{"formula": "MIM structure with a monoclinic HfO₂(010) dielectric, TiN(001) electrodes and 7.5 × 10¹⁴ cm⁻² of excess O", "case": "added O atom (bonded to 4 Ti at 1.98 to 2.27 Å; 0.3 Å into the electrode from the electrode's outer plane) at interstitial O (0.3 Å into the electrode from the electrode's outer plane) in a stack", "xc": "LAK ΔSCF on r2SCAN geometries", "remark": "atoms' shifts narrowly missed their lab check; one small model of the interface; includes a wider rearrangement of the stack; atoms move off their sites; the shift's zero is unsure by a few tenths of an eV; includes this model's interface dipole", "O 1s CLS vs. the average BE 3–5.5 Å from the metal in defect-free m-HfO₂(010) [eV]": -0.26}